{"formula": "α-aluminum oxide", "case": "Zn_{Al}-Hᵢ associate, charge +1, spin 1/2, about C1 symmetry, nucleus: Al with 6 O at 1.84 to 1.95 Å, 1.93 Å from the atom with the most spin", "xc": "hybrid DFT (HSE06)", "remark": "the isotropic part lacks core polarization", "²⁷Al principal hyperfine constant Aii (smallest in magnitude) [MHz]": -13.1, "²⁷Al principal hyperfine constant Aii (middle in magnitude) [MHz]": -15.9, "largest-magnitude principal value of the ²⁷Al hyperfine tensor [MHz]": -16.1}
{"formula": "bare NiAl(110) surface", "case": "surface Al atom (bonded to 6 Ni and 2 Al, and to Cl of the adsorbate; 0.1 Å above the adsorbate-free surface's top heavy atom; one of 4 alike) beside intact adsorbed NbCl5, 1.08 nm⁻² coverage", "xc": "PBEsol ΔSCF on r²SCAN+rVV10 geometries", "remark": "its lab check passed, but had no case like this; its calibration, in a metal, may not carry over", "EB(Al 2p3/2) (EF = 0, calibrated to one experimental line) [eV]": 72.85}
{"formula": "Ir-Al compound IrAl", "sg": "Pm3̄m", "case": "magnesium atoms randomly occupying aluminum lattice sites, 50% of Al sites, equivalent to 25.0 per 100 total lattice sites, no thermal vibrations, isotropic average", "xc": "PBEsol + Kubo-Greenwood", "remark": "unreliable and perhaps mostly an artifact, as the method gives even the perfect crystal a sizable resistivity; spin-orbit coupling, which is left out, would probably raise it", "residual resistivity ρ0 [μΩ cm]": 5.8, "ρ_res/c (c = defect concentration) [μΩ cm per % of sites]": 0.23}
{"formula": "Si monovacancy in the vicinity of the Si₀.₅Ge₀.₅(001)/SiO₂ interface with Si₀.₅Ge₀.₅ biaxially strained to the Si lattice parameter", "case": "d_int = 4.9 Å in Si₀.₅Ge₀.₅ (interface #1), 1NN shell: 2 Ge, 2 Si", "xc": "TASK", "remark": "one site in one model; a nearby site is lower; a lower state of another sort isn't counted; a broken-symmetry spin state; the same calculation in HSE06 missed its lab check", "effective Hubbard correlation energy U of the defect at charge 0 [eV]": 0.57, "effective Hubbard correlation energy U of the defect at charge -1 [eV]": 0.25}
{"formula": "amorphous indium gallium zinc oxide with an atomic ratio of In:Ga:Zn = 10:1:1", "case": "O atom (bonded to 3 In at 2.06 to 2.12 Å) (the higher in coupling of 2 such), defect-free, melt-quenched sample 6", "xc": "LAK on r²SCAN geometries", "remark": "such values missed their lab check; a learned potential made the glass", "C_Q(¹⁷O) [MHz]": 4.46}
{"formula": "BiSbTe₃", "sg": "P2/m", "case": "point defect Bᵢ, chemically ordered alloy", "xc": "DD-RSH-CAM", "remark": "a lower state may be missing; a further charge may be stable; this method missed its lab check", "lowest value of q among the stable charge states [e]": 0.00}
{"formula": "cubic cadmium telluride", "case": "point defect Br_{Te}, charge +1, atom: Te with 4 Cd at 2.80 to 2.86 Å, 4.6 Å from the defect", "xc": "PBEsol ΔSCF on r²SCAN geometries", "remark": "such values missed their lab check, which had only other elements", "ΔEB(Te 3d) relative to the perfect crystal [eV]": 0.29}
{"formula": "silicon carbide (SiC)", "sg": "F4̄3m", "case": "N_i at the 90° C-core Shockley partial, Burgers vector 1/6⟨112⟩, line along ⟨110⟩, glide plane (111), core structure: glide set, with the double-period reconstruction, one defect per 12.3 Å of line", "xc": "DFT (r2SCAN)", "remark": "this method missed its lab check in Si", "segregation energy from the bulk (charge state +1) to the dislocation core (charge state 0), Fermi level at mid-gap, sign chosen so that positive means attraction [eV]": 4.55, "dislocation binding energy of the defect with charge +1, positive if attractive [eV]": 4.60, "dislocation binding energy of the defect with charge 0, positive if attractive [eV]": 4.42}
{"formula": "glassy InGaZnO₄", "case": "In atom (with a share of the trapped electrons; neighbours O at 2.17, 2.22 and 2.23 Å; nearest metal Zn at 2.58 Å; 1.42 Å from the defect) at an O vacancy with one H 2.7 Å away (charge -1; as H on metal; the missing O was bonded to 1 In and 3 Zn; the metals nearest to the vacant site are In at 1.4 Å, Zn at 2.2 Å, Zn at 2.4 Å, Zn at 3.0 Å and In at 3.2 Å)", "xc": "HSE06 ΔSCF on r²SCAN geometries", "remark": "not checked against measurements; a learned potential made the glass; metals trap two of the electrons, and in HSE06 such forms are almost never as stable as charge +1; includes a lasting rearrangement of the glass; without the cell's charged background, about 0.2 eV higher per unit of positive charge", "In 3d XPS binding energy shift vs. the mean over In atoms in the defect-free film [eV]": -0.35}
{"formula": "gaseous AlHMe", "case": "name: hydrido(methyl)aluminium", "xc": "G0W0@ωB97X-D3(BJ)//ωB97X-D3(BJ)", "remark": "not checked against measurements", "ionization energy of occupied level 7, counted from the highest, degenerate levels grouped [eV]": 14.2, "ionization energy of occupied level 8, counted from the highest, degenerate levels grouped [eV]": 22.1}
{"formula": "Al(111) (clean surface)", "case": "surface Al atom (bonded to 8 Al, and to Ru of the adsorbate; 0.2 Å above the adsorbate-free surface's top heavy atom) beside the adsorbed product of the step RuCp2 → Ru(C5H5)* + C5H5*, 0.91 nm⁻² coverage", "xc": "r²SCAN+rVV10", "remark": "the product may have lower forms", "Al-Al bond length (min) [angstrom]": 2.76, "maximum Al–Al bond length [angstrom]": 2.98, "d(Al–Ru_ads) [angstrom]": 2.66}
{"formula": "A-lanthana", "case": "Y_{La}-Hᵢ associate, charge -1, atom: O with 1 Y at 2.35 Å and 3 La at 2.35 to 2.39 Å, 2.4 Å from the defect", "xc": "PBEsol ΔSCF on r²SCAN geometries", "remark": "such values missed their lab check", "oxygen 1s core-electron binding energy minus its value at the same site in the defect-free lattice [eV]": -0.13, "O 1s core-level shift with respect to the site-averaged pristine bulk value [eV]": 0.00}
{"formula": "ordered Ga₀.₇₅Al₀.₂₅P", "sg": "#215", "case": "substitutional Bi impurity at the Al site, chemically ordered alloy", "xc": "DFT (r2SCAN)", "number of singly occupied orbitals in the +2 charge state": 0.0, "number of singly occupied orbitals in the +1 charge state": 1, "number of singly occupied orbitals in the 0 charge state": 0.0, "local magnetic moment on the Bi atom in charge state +1, within its PAW sphere [μB]": -0.01}
{"formula": "galena (lead(II) sulfide)", "case": "point defect P_{Pb}", "xc": "r²SCAN+rVV10", "shortest P–S bond length, q = +1 [angstrom]": 2.15, "off-centre displacement of the P atom at charge +1 [angstrom]": 0.56}
{"formula": "H–Si(100)(2×1) with one Si–H bond per dimer atom", "case": "O atom (in Cl2OV; bonded to V) of the adsorbed product of the step Si-H* + VOCl3 → Si-VOCl2* + HCl, 0.85 nm⁻² coverage", "xc": "HSE06 ΔSCF on r²SCAN+rVV10 geometries", "remark": "not checked against measurements; the product may have lower forms; less sure, as electrons probably drifted into a level that the hole pulls down", "EB(O 1s) − EB(O 1s, O bonded to V in VOCl₃ gas) [eV]": -3.19}
{"formula": "the gas-phase dissociation CrCp(CO)(NO) → CrCp(CO) + NO", "xc": "PBE0-D3(BJ)//ωB97X-D3(BJ)", "remark": "not checked against measurements", "dissociation energy at 0 K [eV]": 1.96}